Calculated properties

crystal; space group; experiment; theory; polycrystalline longitudinal elastic wave velocity v_l [km/s]; polycrystalline transverse sound velocity [km/s]; elastic-constant Debye temperature T_D [K]
Ga2In2SbP3; #35; -; PET-OMat-S (machine-learned potential); 4.608; 2.610; 292.4
YLaB4C4; #83; -; DFT-PBEsol; 8.279; 4.956; 741.2
diamond cubic silicon; #227; longitudinal speed of sound 8.929 km/s (298 K, quasi-isotropic), transverse speed of sound 5.344 km/s (cubic, 0 K), Debye temperature 658 K (diamond); MACE-MPA-0 (machine-learned potential); 8.156; 4.639; 561.7
Sn2SiGe7C10; #5; -; MACE-MPA-0 (machine-learned potential); 7.341; 4.134; 584.6
NiRbKO2; #63; -; DFT-PBE; 3.632; 1.988; 234.5
GaAl3B2P6; #6; -; SevenNet-0+D3(BJ) (machine-learned potential); 7.103; 3.483; 453.2
In3GaSb4; P-43m; -; PET-MAD-S 1.6 (machine-learned potential); 3.610; 1.980; 204.0
Li3Al2GaO6; C2/m; -; r2SCAN+D3(BJ)-ATM; 8.568; 5.146; 840.7